Calculated properties

At the DFT-HSE06 level, a (10-10) slab of SnYbZn (P6_3mc, hexagonal) (11.9 Å film) (remark: doubtful: it includes the strain energy of another functional's geometry) shows a surface energy of 1.25 J/m².
According to DFT-PBEsol, a (110) slab of AgIn2Sc3 (P4/mmm, tetragonal) (4.7 Å film) has a surface energy of 1.20 J/m².
At the DFT-r2SCAN level, a (010) slab of RhV4 (C2/m, monoclinic) (8.3 Å film) shows a calculated band gap of 0.00 eV.
At the DFT-PBEsol level, Cd8S5SeTe2 (Pmm2, orthorhombic) shows a mean electron mass of 0.07 electron masses.